Simulation summary

According to Boltzmann equation in r2SCAN, Hf(SO4)2 in Pnma has a share of the lattice thermal conductivity that is tunnelling between modes at 300 K by the Boltzmann equation in r2SCAN of 40.61 % and a mean width of the phonons, as a share of their frequency, in r2SCAN at 300 K of 6.2 %.